Q: What does r2SCAN give for the (11-20) surface of B4PAs2Sb in R3m (8.5 Å film)?
A: The CBM depth below vacuum is 4.69 eV.

Q: What does vdW-DF2 give for the (10-10) face of C14 ZrV2 (13.4-Å-thick slab)?
A: The electronic density of states near the Fermi level (within about 0.2 eV) is 1.537 states/eV per atom.

Task: estimate the LDA result for HfNi7As2 in I4/mmm, tetragonal.
Answer: electronic density of states near the Fermi level (within about 0.2 eV) 0.525 states/eV per atom

Task: estimate the GAM result for an aluminum substitutional on gallium in MAX-phase V2GaC (1 out of 8).
Answer: substitutional energy 0.28 eV